{"compound": "reaction Ti(N(CH3)2)2* + H* → Ti(N(CH3)2)* + HN(CH3)2* on Si/Ti-terminated Ti5Si3(0001)", "method": "RPBE//rev-vdW-DF2", "remark": "its magnetic state may differ from rev-vdW-DF2's; the program warned about an electronic state; the saddle is only one stage's, and another may be higher; DFT didn't follow the whole path", "reaction barrier referenced to the separately adsorbed reactants [eV]": 1.91}
{"compound": "[Co(C6H4N3)(H2O)5]⁺(aq)", "system": "octahedral, quartet, ligand bound by 1 ring N; ligand, in any protonation state: benzotriazole", "method": "ωB97M-V/SMD//B3LYP-D4 with no outer waters", "net atomic charge of cobalt from intrinsic atomic orbitals [e]": 1.42, "intrinsic atomic orbital charge on the benzotriazole ligand [e]": -0.74, "IAO group charge averaged over the water ligands [e]": 0.07, "max q_IAO(H) [e]": 0.436, "unpaired spin population on the Co atom": 2.79}
{"compound": "gaseous Fe(OH)⁻", "system": "quintet, anion of: hydroxoiron", "method": "ωB97X-D3(BJ)", "ZPE correction [eV]": 0.306}
{"compound": "bare a-InGaZnO4", "system": "O atom (bonded to Ru) of intact adsorbed RuO4, coverage 0.86 × 10¹⁴ cm⁻²", "method": "HSE06 ΔSCF on r2SCAN+rVV10 geometries", "remark": "its lab check passed, but had no case like this; one small patch, and a learned potential made the glass; less sure, as electrons probably drifted into a level that the hole pulls down", "oxygen 1s ionisation energy referred to the adsorbate-free surface's vacuum level after calibration against a single measured line [eV]": 537.59, "E_B(O 1s) − E_B(substrate O 1s) [eV]": 1.54}
{"compound": "Ru(acac)2(CO) adsorbed on Al-terminated RuAl(100)", "system": "acac: acetylacetonate", "method": "rev-vdW-DF2", "remark": "this method missed its lab check; some starts fell apart, so it may be short-lived", "formation energy relative to Ru(s), CH4(g), H2O(g) and H2(g) [eV]": 7.46}
{"compound": "isolated neutral Zn–Br atom pair", "system": "state: lowest found, energy reference: free atoms", "method": "scalar-relativistic r2SCAN", "remark": "not checked against measurements", "pair potential V(r) at r = 2 Å [eV]": -1.477, "pair potential V(r) at r = 2.2 Å [eV]": -2.017}
{"compound": "O-vacancy defect with NH added, near the a-SiO2/a-InGaZnO4 heterointerface", "system": "a-InGaZnO4 side of interface 2, d = 1.2 Å", "method": "HSE06", "remark": "one site in one model", "integrated spin density in charge state 0 [μ_B]": 0.00}
{"compound": "sphalerite-type Al0.75Sc0.25N with 18.8% Zn occupancy of the cation sites and a compensating vacancy fraction of 6.25% on the N sites", "system": "zero external stress, random alloy modelled by one Al27Sc12Zn9N45 SQS", "method": "r2SCAN", "remark": "not checked against measurements", "lattice parameter a [Å]": 4.546}
{"compound": "amorphous In-Ga-Zn oxide (In:Ga:Zn = 2:2:1)", "system": "28 Ga atoms, defect-free, quenched sample 3", "method": "HSE06 on r2SCAN geometries", "remark": "such values missed their lab check; a learned potential made the glass", "site-averaged absolute value of C_Q for ⁷¹Ga (all Ga sites) [MHz]": 17.7, "⟨abs(C_Q)⟩ of ⁷¹Ga over the 18 sites with 4 Ga–O bonds each [MHz]": 18.7, "⟨abs(C_Q)⟩ of ⁷¹Ga over the 10 sites with 5 Ga–O bonds each [MHz]": 16.1}
{"compound": "amorphous multicomponent oxide with In, Ga and Zn cations in a mole ratio of 4:2:3", "system": "O atom (bonded to 3 In and 1 Ga; 3.34 Å from the defect) at interstitial H (charge -1; as a hydroxyl; nearest metals In at 2.6 Å, In at 2.8 Å, Zn at 2.8 Å, In at 2.9 Å and Zn at 3.0 Å)", "method": "HSE06 on r2SCAN geometries", "remark": "such values missed their lab check; a learned potential made the glass; it may ionize in a larger cell; metals trap two of the electrons, and in HSE06 such forms are almost never as stable as charge +1", "¹⁷O quadrupole coupling C_Q (eQV_zz/h) [MHz]": 2.55}
{"compound": "H atom transfer from adsorbed CHNH to the Al-terminated θ-CuAl2(001) surface, leaving CNH*", "method": "rev-vdW-DF2", "remark": "not checked against measurements", "reaction energy relative to isolated adsorbed species, without coadsorbate interactions [eV]": 0.95}
{"compound": "reactant complex of the gas-phase protolysis Cu(Me-amd) + HCl → CuCl + HMe-amd", "system": "singlet; HMe-amd: N,N'-dimethylacetamidine, Me-amd: N,N'-dimethylacetamidinate", "method": "ωB97X-D3(BJ)", "ΔS with respect to the free reactants at 298 K and 1 bar [J/(mol K)]": -123.2, "total Hirshfeld charge of the reactant 1 fragment [e]": -0.15}